Calculated properties

Formula; System; Functional; Directionally averaged hole effective mass (harmonic mean) [m_0]
α-NaS; -3% uniaxial strain along [1-100], other dimensions held; PBE+D4; 1.034